Calculations on MnCaSrO4 (I4mm) with r2SCAN+U yield a ΔHf of -2.75 eV per atom. With r2SCAN meta-GGA, we obtain for Ag3Zn2F8 (C2/m) a density of states effective mass for electrons of 15 m0, an effective density of states in the conduction band at room temperature of 1.5e+21 per cm³, an energy separation to the next conduction band of the same spin of 1.73 eV, a ΔE from CBM to opposite-spin CBM of 1.75 eV, an effective hole mass of 4.0 m0 and a hole DOS effective mass of 5.5 m0. With r2SCAN+rVV10, we obtain for AgSb3 (R-3m) a mean Bader basin volume V_Bader of Ag of 20.8 Å^3 and a mean Bader basin volume V_Bader of Sb of 27.6 Å^3. With r2SCAN meta-GGA, we obtain for Fe2LaC2 (Fddd) a La-5d N(EF) per eV per La atom of 0.31, a La-4f N(EF) per eV per La atom of 0.054, a Fe-3d N(EF) per eV per Fe atom of 0.67 and a C-2p N(EF) per eV per C atom of 0.11.